Calculated properties

Q: What does PBEsol+D3(BJ) give for Na4BrF3 in Pm-3m (remark: doubtful: the cell and its end members may not have kept one structure)?
A: The alloy formation enthalpy from the Fm3̄m parent compounds NaF and NaBr is 217.5 meV per atom.

Q: What does SCAN+rVV10 give for Na₄Br₃F in Pm3̄m, #221 (remark: doubtful: the cell and its end members may not have kept one structure)?
A: The alloy formation enthalpy from the Fm3̄m parent compounds NaF and NaBr is 148.6 meV per atom.